{"compound": "Na8TiP4", "space_group": "Fd-3m", "method": "r2SCAN", "conduction-band effective mass [m_e]": 4.50}
{"compound": "Sr3USc2P6", "space_group": "C2/m", "method": "r2SCAN", "conduction-band effective mass [m_e]": 7.70}
{"compound": "RbK2H3", "space_group": "P-3m1", "method": "r2SCAN", "conduction-band effective mass [m_e]": 0.53}
{"compound": "C12H14CoN4O6", "space_group": "P-1", "method": "r2SCAN+rVV10", "conduction-band effective mass [m_e]": 1.70}
{"compound": "Cs2SnTeS2", "space_group": "C2/m", "method": "r2SCAN+rVV10", "conduction-band effective mass [m_e]": 0.76}
{"compound": "K3Ra2UO6", "space_group": "C2/m", "method": "r2SCAN+U", "conduction-band effective mass [m_e]": 1.60}
{"compound": "SbNS", "space_group": "P21/c", "method": "r2SCAN+rVV10", "conduction-band effective mass [m_e]": 0.70}
{"compound": "FeIn2SnO6", "space_group": "P1", "method": "r2SCAN+U", "conduction-band effective mass [m_e]": 0.24}
{"compound": "GaI2", "space_group": "C2/m", "method": "r2SCAN+rVV10", "conduction-band effective mass [m_e]": 0.38}
{"compound": "MgSeO3·6H2O", "space_group": "R3", "method": "r2SCAN+rVV10", "conduction-band effective mass [m_e]": 2.80}
{"compound": "Nb3IBr7", "space_group": "P3m1", "method": "r2SCAN+rVV10", "conduction-band effective mass [m_e]": 6.90}
{"compound": "Ba5GeSb2", "space_group": "Pnma", "method": "r2SCAN+rVV10", "conduction-band effective mass [m_e]": 0.83}